Calculations on Na2GeSe3 in P21/c with r2SCAN+rVV10 yield a net magnetic moment μ of 0.00 μB/atom. Calculations on Mn₂In₂O₇ in Fd3̄m with DFT-r2SCAN yield a net magnetic moment μ of 0.55 μB/atom. Calculations on Cs₂NiP₂ in Cmcm with r2SCAN+rVV10 yield a net magnetic moment μ of 0.00 μB/atom. With DFT-PBEsol, we obtain for Pb₂YOF₅ in Imm2 a net magnetic moment μ of 0.00 μB/atom. Calculations on Sr₄I₅F₃ in P6̄2m with DFT-r2SCAN yield a net magnetic moment μ of 0.00 μB/atom. Calculations on KGe₂N₃ in Cmc2₁ with DFT-HSE06 yield a net magnetic moment μ of 0.00 μB/atom. With DFT-r2SCAN, we obtain for antifluorite lithium sulphide a net magnetic moment μ of 0.00 μB/atom. Calculations on ZrP₂O₇ (zirconium diphosphate) in R3̄ with vdW-DF3-opt2 yield a net magnetic moment μ of 0.00 μB/atom. Calculations on La3Ni2Ge3 in R-3m with DFT-r2SCAN (remark: the magnetic order is undecided) yield a net magnetic moment μ of 0.03 μB/atom. With DFT-PBE, we obtain for delafossite-type copper tantalum nitride a net magnetic moment μ of 0.00 μB/atom. With rev-vdW-DF2, we obtain for TaI₂ClF₆ in Cc a net magnetic moment μ of 0.00 μB/atom. With DFT-r2SCAN, we obtain for Ca3Y5P4 in R-3m a net magnetic moment μ of 0.00 μB/atom.